r2SCAN meta-GGA run on intermetallic V₃Cr₂Mn (P4/mmm) finished: spin stiffness D = 3760 meV Å², micromagnetic exchange stiffness = 27 pJ/m
r²SCAN + SOC run on barium strontium antimonide (BaSr₂Sb₂) (P-3m1) (remark: The undoped crystal's own electrons and holes change the coefficient by 10 μV/K or more up to 10¹⁸ per cm³ at 900 K, and the second set's often at heavier doping and lower temperature too. Those values hang on the gap, and on giving electrons and holes the same relaxation time. r2SCAN usually makes a gap too narrow. HSE06 gives these bands a gap of 1.58 eV) finished: Seebeck coefficient S (undoped, DOS scattering, 600 K) = -413 uV/K
r2SCAN meta-GGA run on rubidium osmium fluoride (Rb₂OsF₆) (P-3m1) finished: unsigned quadrupole coupling constant (QCC) of Os = 791 MHz, highest ν_NQR(Os) = 398 MHz
r2SCAN meta-GGA run on a-Al₀.₉Mg₀.₁O₁.₄₅/GaN interface (remark: a learned potential made the glass) finished: insulator mass density ρ = 3.007 g/cm^3, insulator's high-frequency relative permittivity ε_∞ = 2.719
r²SCAN + SOC run on NiPd8Pt2 (C2/m) finished: MAE/V = 2.25 MJ/m³, magnetocrystalline anisotropy energy = 2.3 meV per magnetic atom, μ₀H_a = 18 T, magnetic hardness parameter √(K/(μ₀M_s²)) = 5.32, theoretical maximum energy product = 20 kJ/m³
r²SCAN+rVV10 shifted to the HSE06 gap run on rubidium mercury neptunium telluride (RbHgNpTe₃) (Cmcm) finished: direct-transition absorption coefficient α(589 nm) = 11 per μm, η_max of an ideal 0.5 μm thick solar cell (direct transitions only) = 20.0 %
r2SCAN meta-GGA run on IrNiSbO₆ (P4₂nm), Ir-193 Mossbauer data finished: Ir Mössbauer ΔE_Q = 3.60 mm/s, electric field gradient V_zz at Ir = 23.1 ×10²¹ V/m², electric field gradient asymmetry η at the iridium nucleus = 0.25
r2SCAN meta-GGA run on SrIrPt (Imma) finished: unsigned quadrupole coupling constant (QCC) of Ir = 334 MHz, highest ν_NQR(Ir) = 167 MHz, electric field gradient V_zz at Pt = -26.6 ×10²¹ V/m², electric field gradient asymmetry η at the platinum nucleus = 0.13